PET-OMat-S+D3(BJ) (machine-learned potential) predicts that Zn₂SeTe [P3m1] (+1% isotropic strain within the (0001) plane) has a lowest Γ-point phonon frequency excluding acoustic modes (imaginary reported as negative) of 39.00 cm-1. PET-MAD-S 1.6 (machine-learned potential) predicts that Cd₆S₃Se₂Te [P4/mmm] has a lowest Γ-point phonon frequency excluding acoustic modes (imaginary reported as negative) of -46.78 cm-1. In the lab, ZnCO3 (R-3c) shows a refractive index of 1.7 and a size of the birefringence of 0.23 (smithsonite, at 589 nm). GGA-PBEsol predicts that smithsonite (zinc carbonate) [R-3c] has a lowest Γ-point phonon frequency excluding acoustic modes (imaginary reported as negative) of 149.8 cm-1, a one-third of the trace of the high-frequency dielectric tensor of 3.486, a n_avg (long-wavelength limit, mean over directions) of 1.867 and a signed birefringence (nε − nω) of -0.255. GGA-PBEsol predicts that Ni₂PAs [P-6m2] (+2% isotropic strain within the (0001) plane) has a lowest Γ-point phonon frequency excluding acoustic modes (imaginary reported as negative) of 84.81 cm-1. SevenNet-0+D3(BJ) (machine-learned potential) gives SiO2 [P6322] (+2.4% biaxial strain in the (0001) plane) a lowest Γ-point phonon frequency excluding acoustic modes (imaginary reported as negative) of -43.58 cm-1. MACE-MPA-0 (machine-learned potential) predicts that Zr₂HfO₆ [P-3m1] (at 7.5 gigapascals) has a lowest Γ-point phonon frequency excluding acoustic modes (imaginary reported as negative) of 93.57 cm-1. PET-OMat-S (machine-learned potential) gives Co₂Ni₂SiGe [P-6m2] a lowest Γ-point phonon frequency excluding acoustic modes (imaginary reported as negative) of 77.37 cm-1. GGA-PBEsol predicts that NiAs-type scandium monotelluride [P6₃/mmc] has a lowest Γ-point phonon frequency excluding acoustic modes (imaginary reported as negative) of 120.1 cm-1. GGA-PBE gives Sr₂ZrTiO₆ [P4mm] a lowest Γ-point phonon frequency excluding acoustic modes (imaginary reported as negative) of -68.43 cm-1, a one-third of the trace of the high-frequency dielectric tensor of 4.924, a n_avg (long-wavelength limit, mean over directions) of 2.219 and a signed birefringence (nε − nω) of -0.092. Stillinger-Weber (force field) predicts that HgZnS2 [R3m] has a lowest Γ-point phonon frequency excluding acoustic modes (imaginary reported as negative) of 74.78 cm-1. WC gives CuScNF [P3m1] a lowest Γ-point phonon frequency excluding acoustic modes (imaginary reported as negative) of -108.3 cm-1. PET-OMAD-S (machine-learned potential) predicts that AgInBi₂ [Immm] has a lowest Γ-point phonon frequency excluding acoustic modes (imaginary reported as negative) of 16.18 cm-1. DFT-LDA gives wurtzite CdS [P63mc] (+3% biaxial strain in the (0001) plane) a lowest Γ-point phonon frequency excluding acoustic modes (imaginary reported as negative) of 44.94 cm-1. GGA-PBE predicts that NiSi3P4 [I-42m] has a lowest Γ-point phonon frequency excluding acoustic modes (imaginary reported as negative) of 135.5 cm-1. MACE-MPA-0 (machine-learned potential) predicts that Au₄GeSiSb₄ [Amm2] has a lowest Γ-point phonon frequency excluding acoustic modes (imaginary reported as negative) of 18.71 cm-1. GGA-PBE predicts that wurtzite ZnO [P63mc] has a lowest Γ-point phonon frequency excluding acoustic modes (imaginary reported as negative) of 92.37 cm-1.